Computed values

Crystal, Space group, System, Functional, Remark, Result
Al3B3N3SbP2, P31m, -, SCAN, -, median energy of optical excitations 5.866 eV
kesterite-type Cu2ZnGeSe4, -, -, SOGGA, -, median energy of optical excitations 2.589 eV
triclinic Ag2BaSiS3Se, P1, -, r2SCAN0, -, median energy of optical excitations 7.764 eV
B5AlN4As2, R3, on the lattice of B5AlN4P2, DFT (PBEsol), -, median energy of optical excitations 6.691 eV
triclinic CH6N3O4Re, P-1, at 4 GPa, r2SCAN+D3(BJ), -, median energy of optical excitations 8.151 eV
trigonal SnHf2S4Se2, P3m1, "+1.5% biaxial strain in the (0001) plane, other dimensions held", r2SCAN+D3(BJ), -, median energy of optical excitations 5.105 eV; ΔE vs. the undeformed cell 5.206 meV/atom; average in-plane stress (tensile positive) 2.397 GPa
orthorhombic Ga3InAsSb3, Amm2, on the lattice of InAl3AsSb3, Hartree-Fock, doubtful, median energy of optical excitations 9.473 eV
orthorhombic Al3InAs3P, Amm2, +1.5% shear strain between [100] and [001], mTASK, -, median energy of optical excitations 5.946 eV
tetragonal Pb4GeS5, I4, "-2.4% biaxial strain in the (001) plane, other dimensions held", r2SCAN meta-GGA, -, median energy of optical excitations 3.171 eV; ΔE vs. the undeformed cell 15.15 meV/atom; average in-plane stress (tensile positive) -4.043 GPa
monoclinic C4Te6, P21/c, -, mBEEF, -, median energy of optical excitations 2.626 eV
tetragonal MgK2Cl2I2, I4/mmm, at 1.5 GPa, G0W0+BSE, -, median energy of optical excitations 8.617 eV
CuAlSnSe4, Imma, -, EV93, -, median energy of optical excitations 4.035 eV
orthorhombic lutetium sesquioxide (Lu2O3), Cmcm, -3% biaxial strain in the (010) plane, TASK, -, median energy of optical excitations 11.12 eV
monoclinic PbMg2O4, C2/m, -, mTASK, -, median energy of optical excitations 8.612 eV
zircon-type scandium orthovanadate, -, -3.6% uniaxial strain along [001], TPSS, -, median energy of optical excitations 6.691 eV
trigonal TlScSe2O8, P-3m1, -, HSE06+BSE, -, median energy of optical excitations 7.286 eV
orthorhombic VSc2AsO8, Amm2, +2.25% biaxial strain in the (001) plane, r2SCAN meta-GGA, -, median energy of optical excitations 7.557 eV; average in-plane stress (tensile positive) 4.115 GPa
orthorhombic Pb2BiScBa2O9, Cmmm, -, mTASK, -, median energy of optical excitations 6.405 eV
trigonal Mg2PbCl6, P-31m, +1.12% shear strain between [1-100] and [11-20], r2SCAN meta-GGA, -, median energy of optical excitations 9.758 eV; ΔE vs. the undeformed cell 0.169 meV/atom; shear stress 0.197 GPa
CaZrO3, Amm2, on the lattice of PbZrO3, TASK, -, median energy of optical excitations 9.695 eV
rhombohedral double perovskite BiBa2SbO6, -, -1% biaxial strain in the (0001) plane, r2SCAN meta-GGA, -, median energy of optical excitations 7.727 eV; ΔE vs. the undeformed cell 2.417 meV/atom; average in-plane stress (tensile positive) -2.263 GPa
triclinic InAl3Sc2N6, P1, -, DFT (PBEsol), -, median energy of optical excitations 5.985 eV
monoclinic AgLi5S4, C2/m, -, HSE06+BSE, -, median energy of optical excitations 2.288 eV
GaNbF8, Amm2, on the lattice of InNbF8, rev-vdW-DF2, -, median energy of optical excitations 9.079 eV